{"formula": "KSnFI2", "sg": "P21/m", "case": "-3% biaxial strain in the (001) plane", "xc": "r2SCAN+D3(BJ)", "longest I bond length in the first coordination shell [Å]": 3.151, "out-of-plane strain normal to (001) [%]": 2.954}
{"formula": "ICl3", "sg": "P-1, #2", "case": "at 4 GPa", "xc": "HSE06+D3", "longest I bond length in the first coordination shell [Å]": 2.341, "volume change [%]": -24.28}